La2BiAlO6 (C2/m); HSE06@PBE; calculated Eg 3.6 eV
AlGaB2As4 (P-42m), on the lattice of AlGaB2P4; DFT (LDA); calculated Eg 0.5 eV